First-principles data

compound, symmetry, system, method, result
thortveitite-type manganese pyroarsenate, -, -, r2SCAN+rVV10, theoretical band gap 1.64 eV
perovskite InCrO3, -, -, r2SCAN+U, "holes' least distance to the next band, among the states near their edge 0.04 eV; hole mass in the lightest direction 2.70 mₑ; hole mass in the heaviest direction 5.19 mₑ; holes' distance to the next band at their edge 0.14 eV; distance from the electrons' edge to the other spin's 0.00 eV; distance from the holes' edge to the other spin's 0.00 eV"
MgNb2O4, "Imm2, No. 44", temperature: 300, DFT (r2SCAN), share of the heat-carrying phonons' scattering that is by four-phonon collisions at 300 K by the Boltzmann equation in r2SCAN 3 %; free path beyond which half of the heat is carried at 300 K by the Boltzmann equation in r2SCAN 36.6 nm
TlSeH, "P4/nmm, No. 129", -, G0W0 from r2SCAN (with r2SCAN's spin-orbit coupling added), theoretical least direct gap by G0W0 with spin-orbit coupling 2.03 eV; theoretical excess of the least direct gap over the band gap by G0W0 with spin-orbit coupling 0.28 eV